r2SCAN run on o-hafnium(IV) oxide (Pca2₁, #29), B at the Hf position (BHf) finished: Q_Bader(B), q = +3 = 2.43 e, Q_Bader(B), q = +2 = 2.42 e, Q_Bader(B), q = +1 = 2.42 e, Q_Bader(B), q = -1 = 2.41 e